DFT (r2SCAN) predicts that Br substituting for Se (site 2 of 3) in trigonal Nb2W2S5Se3 (P3m1) (1/9 substitution) (remark: doubtful: it includes the strain energy of another functional's geometry) has a substitutional energy of -0.57 eV.
DFT-PBEsol gives Sn2SeTe (R-3m) a unit-cell edge length a of 4.325 Å and a lattice parameter c of 21.09 Å.
PBE+D3(BJ) gives a two-dimensional crystal of monoclinic Sc2Sb2S3Te3 (Cm) (2 monolayers) (remark: doubtful) an ionization potential of 4.81 eV.
revPBE predicts that the (001) face of rock-salt YSb (Fm-3m) (6.1 Å thick film) (remark: doubtful: it includes the strain energy of another functional's geometry) has a specific surface energy of 0.46 J m-2.
WC predicts that the (10-10) surface of wurtzite ZnSe (P63mc) (3.4 Å film) has an E_vac − E_CBM of 3.18 eV. Experiment gives ZnSe (cubic, F-43m) an electron affinity of 4.09 eV.
DFT-PBEsol predicts that the (111) face of cubic Sc3In (5.2 Å thick film) has a specific surface energy of 1.28 J m-2.
hybrid DFT (HSE06) gives a neutral La-on-Y antisite in LaYO3 (P3m1) (30-atom cell) a calculated maximum gap around the Fermi energy of 5.587 eV and a calculated HOMO-LUMO gap of 5.587 eV.
DFT-PBE predicts that the neutral Li interstitial in hexagonal La2O3 (biaxial ε∥ = +1% on (0001), 30 atoms/cell) has a displacement d_max of the most displaced host atom of 0.399 Å.
DFT-PBEsol predicts that the (010) surface of Fe3Ni (Cmmm) (7.8 Å film) (remark: doubtful) has an electronic DOS in a window of about ±0.2 eV centered on the Fermi energy of 0.916 states/eV per atom and a spin polarization near the Fermi level of -47.29 %.
DFT (r2SCAN) gives a two-dimensional crystal of monoclinic TiMoTe4 (C2/m) (1L) an electronic DOS in a window of about ±0.2 eV centered on the Fermi energy of 0.488 states/eV per atom.
DFT-PBEsol gives rhombohedral Sc2InAlN4 (R-3m) a c13 of 102.3 GPa, a c33 of 423.3 GPa, a c44 of 107.1 GPa, a ν (Hill average) of 0.256, a polycrystalline longitudinal sound velocity of 8.273 km/s and a transverse acoustic velocity vT in polycrystalline form of 4.737 km/s.
DFT-PBE predicts that the (111) face of antifluorite Mg2Sn (Fm-3m) (7.9 Å thick film) has an ionization potential of 3.53 eV.